With MACE-MPA-0 (machine-learned potential), we obtain for Pt4IrCo [No. 65] a bulk modulus of 265 GPa. With r2SCAN meta-GGA, we obtain for CoTa5Si2 [No. 115] a bulk modulus of 213 GPa. Calculations on AlNbN [No. 129] with HSE06 hybrid DFT (remark: doubtful: the cell is unstable against strain in DFT) yield a bulk modulus of 158 GPa. With SevenNet-l3i5 (machine-learned potential), we obtain for Al2CaSb [No. 123] a bulk modulus of 42 GPa. Calculations on PtCoMnHf [No. 47] with DFT-LDA yield a bulk modulus of 181 GPa. With PET-MAD-S 1.6+D3(BJ) (machine-learned potential), we obtain for In3GaAs3Bi [Cm] a bulk modulus of 51 GPa. With SevenNet-l3i5 (machine-learned potential), we obtain for Pb4CuMnSc2 [No. 38] a bulk modulus of 62 GPa. With DFT (PBEsol), we obtain for TiZr4ScGe4 [No. 83] (same cell size and shape as ScZr4TiSi4) a bulk modulus of 152 GPa. With MACE-MPA-0 (machine-learned potential), we obtain for CdAu4Hf [No. 12] (same cell size and shape as HfAu4Zn) a bulk modulus of 176 GPa. Calculations on W4Ta [No. 87] with HSE06 hybrid DFT yield a bulk modulus of 304 GPa. With GFN1-xTB (tight binding), we obtain for In3PAs2 [No. 164] a bulk modulus of 94 GPa. Calculations on Co2NiTa [No. 123] with EAM (force field) yield a bulk modulus of 220 GPa. Calculations on CuV5C2 [No. 71] with PET-MAD-S 1.6 (machine-learned potential) yield a bulk modulus of 205 GPa. Calculations on In2LaNaCl6 [No. 146] with MACE-MPA-0 (machine-learned potential) yield a bulk modulus of 14 GPa. With PET-OMat-S (machine-learned potential), we obtain for Pb3PdPt2LaCa2 [No. 38] a bulk modulus of 65 GPa. With rVV10, we obtain for Pb2Sb2S3Po2 [P-3m1] a bulk modulus of 42 GPa.